Simulation summary

* O vacancy with 2 added H atoms near the amorphous SiO2/amorphous InGaZnO4 interface, 0.3 Å deep in a-SiO2, measured from interface 1: HISS (remark: one site in one model; a nearby site is lower; a lower state of another sort isn't counted; the passivant doesn't stay bonded at the defect; its depth differs with its charge; not checked against measurements) −ΔE for the capture of 2 free H atoms, E_F at the VBM of a-InGaZnO4 10.59 eV, passivation energy gain relative to 2 free H atoms (positive = bound), for a midgap Fermi level in a-InGaZnO4 7.04 eV
* O vacancy with 2 added H atoms near the amorphous Al2O3/amorphous InGaZnO4 interface, 6.4 Å deep in a-InGaZnO4, measured from interface 1: HISS (remark: one site in one model; the defect moves or rebonds away from this site; a lower structure may be missing; the passivant doesn't stay bonded at the defect; its depth differs with its charge; not checked against measurements) −ΔE for the capture of 2 free H atoms, E_F at the VBM of a-InGaZnO4 11.26 eV, passivation energy gain relative to 2 free H atoms (positive = bound), for a midgap Fermi level in a-InGaZnO4 7.71 eV